Calculations on one triplet O2 molecule in amorphous phase of Ga2O3 (at the migration bottleneck of one glass model, centred 2 Å from the nearest atom before gas insertion, tightest contact 2.14 Å from guest O to host Ga) with rev-vdW-DF2 on r2SCAN+rVV10 geometries (remark: not checked against measurements; a learned potential made the glass; bonds of the glass change; the search can miss sites where the gas takes an electron or reacts; the gas only turns or shifts at the saddle; a lower path may be missing) yield a permeation barrier (highest point on the lowest-barrier path through the glass, relative to the free gas) of 3.70 eV and a migration barrier from the lowest-energy site to the highest saddle point on the most favorable path through the glass of 2.91 eV. Calculations on one H2 molecule in Si-rich hydrogenated amorphous silicon nitride (a-SiN:H, 13 at.% H, Si52N56H16 supercell) (at one cell's bottleneck, in a ring of 7 Si and 5 N atoms, centred 1.3 Å from the nearest atom of the undisturbed glass, closest contact H to H 1.54 Å) with r2SCAN on r2SCAN+rVV10 geometries (remark: not checked against measurements; the glass is a bond-switching model) yield a permeation barrier (highest point on the lowest-barrier path through the glass, relative to the free gas) of 2.68 eV and a migration barrier from the lowest-energy site to the highest saddle point on the most favorable path through the glass of 2.71 eV. Calculations on one Ne atom in amorphous phase of TiSi2O6 (at one cell's bottleneck, in a ring of 2 Ti, 4 Si and 6 O atoms, centred 1.91 Å from the nearest atom of the undisturbed glass, closest contact Ne to O 2.45 Å) with PBE0-D3(BJ) on r2SCAN+rVV10 geometries (remark: not checked against measurements; a learned potential made the glass) yield a permeation barrier (highest point on the lowest-barrier path through the glass, relative to the free gas) of 0.49 eV. Calculations on one Kr atom in amorphous phase of Nb2O5 (at one cell's bottleneck, in a ring of 7 Nb and 7 O atoms, centred 1.97 Å from the nearest atom of the undisturbed glass, closest contact Kr to O 2.72 Å) with rev-vdW-DF2 on r2SCAN+rVV10 geometries (remark: not checked against measurements; a learned potential made the glass; bonds of the glass change) yield a permeation barrier (highest point on the lowest-barrier path through the glass, relative to the free gas) of 3.00 eV and a migration barrier from the lowest-energy site to the highest saddle point on the most favorable path through the glass of 2.39 eV. Calculations on one Ne atom in amorphous phase of ZrSiO4 with PBE0-D3(BJ) on r2SCAN+rVV10 geometries (remark: not checked against measurements; a learned potential made the glass) yield a median E_a for permeation (highest transition state on the easiest route through the glass vs. the free gas, n = 5 cells) of 1.25 eV and a diffusion energy barrier ΔE_diff (top of the easiest pathway through the glass, with the lowest-energy site as zero), median value for 5 cells of 1.20 eV.